r²SCAN run on NaCl-type CrC finished: E_f = 0.10 eV/atom
HSE run on Zr₂₅O₃₀SeS₁₉ (C2, No. 5) finished: E_f = -2.76 eV/atom
GGA-PBEsol run on NiGa16Sn7O40 (Pmm2) finished: E_f = -1.73 eV/atom
r²SCAN run on Ag₃Po (Pmmn, No. 59) finished: E_f = 0.07 eV/atom